Calculated properties

When the ligand transfer F* + BF2Cl → Cl* + BF3, which hands Cl to a top Hf atom (originally bonded to 6 F) on (100) HfF₄ (surface area of 1.52 nm² per cell) is calculated with ωB97M-V//r²SCAN+rVV10 (remark: r2SCAN+rVV10 missed its lab check on barriers; a more strongly bound state lies off this path), the overall barrier including desorption (largest rise from any state to a later one) is 0.42 eV.
When inward P diffusion at Rh(100) (θ = 1.7 P atoms nm⁻², penetration from the preferred surface site to the preferred site 2.15–4.3 Å deep) is calculated with rev-vdW-DF2 (remark: not checked against measurements; the saddle leads to a state with a displaced host atom), the effective barrier for the overall process, ZPE not included is 3.65 eV, the change in the energy barrier on including zero-point energy is 0.01 eV and the frequency prefactor evaluated at 300 °C is 3.1e+12 s⁻¹.
When the ligand transfer F* + TiCl4 → Cl* + TiFCl3, which hands Cl to a top Al atom (originally bonded to 2 O and 2 F) on fluorinated α-Al2O3(0001), with 10.2 F per nm² (1.37 nm² cell) is calculated with ωB97M-V//r²SCAN+rVV10 (remark: r2SCAN+rVV10 missed its lab check on barriers; a higher saddle may lie on the way; a lower path may exist; a more strongly bound state lies off this path; the starting site has a lower form), the overall barrier including desorption (largest rise from any state to a later one) is 0.96 eV.
When inward O diffusion at W(100) (starting at the energetically preferred surface site and ending at the preferred site in the first 2.15 Å below the surface, 1.2 O atoms/nm²) is calculated with r²SCAN+rVV10 on rescaled rev-vdW-DF2 geometries (remark: the same calculation in rev-vdW-DF2 missed its lab check), the effective barrier for the overall process, ZPE not included is 5.03 eV.
We ran r²SCAN+rVV10 on rescaled rev-vdW-DF2 geometries on oxygen outdiffusion at the palladium (111) surface (initial state: most stable site 2.15–4.3 Å deep, final state: most stable subsurface site down to 2.15 Å, moving atom: the most weakly adsorbed of 6 O per cell (10.1 nm⁻²), others remain adsorbed) (remark: not checked against measurements; the saddle leads to a state with another adatom moved) and found that its effective barrier for the overall process, ZPE not included is 0.66 eV.
We ran ωB97M-V//r²SCAN+rVV10 on the ligand transfer F* + Zn(acac)2 → acac* + ZnF(acac), which hands acac to the added Al atom (originally bonded to 5 F) on α-AlF₃(011̄2) with a single AlF₃ ad-unit (surface area of 1.92 nm² per cell) (remark: r2SCAN+rVV10 missed its lab check on barriers; a higher saddle may lie on the way; a lower path may exist; a more strongly bound state lies off this path; the barrier may be largely the molecule's release from another site; the product has a lower form; the products lie above the transition state; the saddle covers only part of the step) and found that its overall barrier including desorption (largest rise from any state to a later one) is 2.44 eV.
When outward diffusion of N at the Ru(10-10) surface (the most weakly bound atom of an adsorbed layer of 4.3 N atoms/nm² (3 per cell), with the others left on the surface, from its most stable site 2.15 to 4.3 Å deep to that up to 2.15 Å deep) is calculated with r²SCAN+rVV10 on rescaled rev-vdW-DF2 geometries (remark: not checked against measurements), the effective barrier for the overall process, ZPE not included is 1.36 eV.
When outward migration of atomic hydrogen at the scandium-terminated (010) surface of ScSi (axes c < a < b, the most weakly bound atom of an adsorbed layer of 10.3 H atoms/nm² (6 per cell), with the others left on the surface, from its most stable site up to 2.15 Å deep to that on the surface) is calculated with RPBE on rescaled rev-vdW-DF2 geometries (remark: not checked against measurements), the effective barrier for the overall process, ZPE not included is 0.40 eV.